We ran r2SCAN+rVV10 on a surface In atom (bonded to 5 O, and to Cl of the adsorbate; 0.8 Å below the adsorbate-free surface's top heavy atom; one of 2 alike) beside reacted SiCl4 (split into Cl3Si (on O) and Cl (on In)) on uncovered (111) face of In2O3 in its bixbyite form (adsorbate coverage of 0.56 per nm²) (remark: other products may be lower) and found that its minimum In–O bond length is 2.13 Å, its max. In-O bond distance is 2.32 Å and its interatomic distance of the In-Cl bond (substrate to adsorbate) is 2.70 Å.